First-principles data

Compound; Space group; System; Theory; Remark; Result
Ti2W2AlC3; P-6m2; -; PET-MAD-S 1.6 (machine-learned potential); -; bulk modulus K 210 GPa
Ba3Fe2O5Te; P4/mmm, #123; neutral barium self-interstitial (Ba_i), 33-atom cell, μi = μi(pure element); r2SCAN; not the ground state; defect formation enthalpy ΔHf 2.89 eV
BaPd2Ag4; I4/mmm; neutral Pd vacancy, 28-atom cell; PBEsol; -; average DOS within approximately ±0.4 eV of the Fermi level 0.342 states/eV per atom
NbW; P4/nmm, #129; neutral tungsten vacancy (V_W), supercell size: 32 atoms; r2SCAN; -; "average nearest-neighbor outward relaxation at the defect site -0.057 Å; maximum displacement of a host atom from its unrelaxed position 0.094 Å"
Hf6CuZn5; Immm; -; HSE03; -; computed energy band gap 0.00 eV
HfRhCuAl; F-43m, #216; (110) face, 6.6 Å slab; r2SCAN; -; work function φ 4.07 eV
Ca2TeCl2; P-3m1, #164; -; PBEsol; -; "Hill shear modulus 15.95 GPa; Hill Young's modulus EH 42.02 GPa; c11 63.19 GPa; c12 29.38 GPa; c13 34.64 GPa"
Ti2Cr2AlC3; P63/mmc, #194; -; r2SCAN; -; "average DOS within approximately ±0.4 eV of the Fermi level 0.407 states/eV per atom; near-EF spin polarization 26.86 %; highest spin magnetic moment among all atomic sites 1.917 Bohr magnetons"